Calculated properties

Within DD-RSH-CAM, a Li-on-Sr substitution in SrCa2BiN (P4/mmm, no. 123) is found to have a transition level ε(0/−) measured from the VBM of 0.00 eV and a transition level ε(0/−) measured down from the CBM of 0.83 eV.

A N interstitial in gamma-tin nitride was studied in hybrid DFT (HSE06) (remark: further charges may be stable), where its transition level ε(3+/2+) measured from the VBM equals 0.92 eV, its transition level ε(3+/2+) measured down from the CBM equals 0.72 eV, its transition level ε(2+/+) measured from the VBM equals 0.95 eV and its transition level ε(2+/+) measured down from the CBM equals 0.69 eV.

Within r2SCAN+rVV10 with HSE06 band edges, a vacancy on the Ag sublattice in Ag2SnSe3 (Imm2, no. 44) is found to have a transition level ε(0/−) measured from the VBM of 0.08 eV and a transition level ε(0/−) measured down from the CBM of 0.03 eV.

H at an interstitial site in ordered Cd0.2Zn0.8Se (I-4m2, no. 119) was studied in hybrid DFT (HSE06), where its transition level ε(+/−) measured from the VBM equals 1.73 eV and its transition level ε(+/−) measured down from the CBM equals 0.38 eV.